DFT results

HSE06@PBE predicts that Ge2 Hf1 O8 Zr1 [I-4] (+1% isotropic strain within the (001) plane) has a calculated bandgap energy of 5.78 eV.
PBEsol predicts that Cd2 Li1 Ru1 [Fm-3m] (in the unit cell of LiRuIn2) has an average band velocity magnitude at E_F of 4.226 10⁵ m/s.